Computed values

At the PBE+D3(BJ) level, the (0001) surface of In2S3 (R-3c) (11.7 Å film) shows an electron affinity (EA) of 5.97 eV.

According to r2SCAN, a neutral C-on-Al antisite (C_Al) in P-AlTi3C (35-atom supercell) has a density of states N(E) averaged over approximately EF ± 0.4 eV of 0.599 states/eV per atom.

According to PBEsol, the (100) facet of monoclinic ordered TiSi0.5Ge1.5 (C2, No. 5) (6.4-Å-thick slab) has a density of states N(E) averaged over approximately EF ± 0.2 eV of 0.667 states/eV per atom.

According to PW91, the (010) facet of orthorhombic TiGeO4 (Cmmm, No. 65) (12.9-Å-thick slab) (remark: doubtful: it includes the strain energy of another functional's geometry) has a γ_surf of 0.73 J m⁻².

According to PBEsol, the (110) facet of orthorhombic Co2MoTa3 (Fmm2, No. 42) (8.5-Å-thick slab) has a calculated energy band gap of 0.00 eV.

At the LDA level, D023 Al3Hf shows a density of states N(E) averaged over approximately EF ± 0.4 eV of 0.274 states/eV per atom.

At the r2SCAN level, a sheet of monoclinic AsPTe3 (C2/m, No. 12) (1 ML) shows an electron affinity (EA) of 4.07 eV.

At the HSE06@PBE level, monoclinic As2Te3 (C2/m, No. 12) (remark: doubtful) shows a calculated HOMO-LUMO gap of 0.700 eV.

According to LDA, the (11-20) facet of hexagonal CuRh (P-6m2, No. 187) (6.7-Å-thick slab) (remark: doubtful) has an E_vac − EF of 4.98 eV.

According to HSE06, the neutral Mo vacancy (V_Mo) in a sheet of MoS2 (supercell of 36 atoms at an in-plane biaxial strain of -2.4%) has a calculated largest gap near EF of 1.018 eV and a calculated HOMO-LUMO gap of 0.635 eV.

According to PET-OMat-S (machine-learned potential), rhombohedral V3W2NbC3 (R3, No. 146) has a volume per atom of 12.1 Å^3/atom.

At the PBE level, the (111) facet of Cu3Au-type Ni3Pt (8.4-Å-thick slab) shows a density of states N(E) averaged over approximately EF ± 0.2 eV of 1.701 states/eV per atom, a DOS spin polarization near EF of -74.98 % and a max. atomic spin moment ms of 0.763 μ_B.

At the PBE level, cubic ordered Al0.125Ga0.875N (F-43m, No. 216) shows an energy of mixing ΔE_mix (reference states: AlN and GaN, both in space group F-43m) of 2.432 meV/atom.

At the PBEsol level, the (11-20) facet of trigonal ordered Al0.5Ga0.5N (P3m1, No. 156) (6.3-Å-thick slab) shows an average nearest-neighbor distance of 1.843 Å, a z_max − z_min of the slab's atomic positions of 4.821 Å and a minimum interatomic distance of 1.797 Å.

At the PBE0@PBE level, the neutral Te vacancy (V_Te) (site 3 of 3) in triclinic ordered Sb2S1.5Te1.5 (P1, No. 1) (40-atom supercell) shows a calculated largest gap near EF of 1.246 eV and a calculated HOMO-LUMO gap of 1.246 eV.

At the PBEsol level, Ti4CrMoN6 (C2/m) shows a volume per atom of 9.2 Å^3/atom.

According to r2SCAN, the neutral Al vacancy (V_Al) (site 4 of 5) in monoclinic Al5InN6 (Cm, No. 8) (36-atom supercell) (remark: doubtful) has a max. atomic spin moment ms of 0.490 μ_B.

At the PBE level, Ga on the Ge site (Ga_Ge) in cubic ordered Sn0.875Ge0.125 (P-43m, No. 215) (on 1 of 4 sublattice sites) (remark: doubtful) shows a ΔE_sub of -0.14 eV.

According to PBE, W on the Ti site (W_Ti) in orthorhombic Al2Pt2CoTi (Amm2, No. 38) (on 1 of 6 sublattice sites) has a ΔE_sub of 2.23 eV.

According to HSE03, a sheet of monoclinic AgP2VSe6 (C2, No. 5) (1 ML) (remark: doubtful: the cells may differ in a second way, such as a distortion that only some of them made, so their differences needn't come from the stated change) has a calculated energy band gap of 1.33 eV.

According to PBEsol, GaAlPSb (P3m1) has a volume per atom of 24.5 Å^3/atom.

According to PBEsol, the (100) facet of MnP-type NiSi (10.2-Å-thick slab) has an average nearest-neighbor distance of 2.263 Å, a z_max − z_min of the slab's atomic positions of 9.266 Å and a minimum interatomic distance of 2.224 Å.

According to PBE+D3(BJ), rhombohedral ordered In0.5Ga0.5Se (R3m, No. 160) has an a-axis lattice constant of 3.897 Å, a unit-cell edge length c of 24.37 Å, a density of 5.324 g/cm³, an average nearest-neighbor distance of 2.570 Å and an average layer-to-layer distance of 8.124 Å.

At the r2SCAN level, the (110) facet of orthorhombic Zn3SO2 (Cmc21, No. 36) (10.2-Å-thick slab) shows an electron affinity (EA) of 4.41 eV.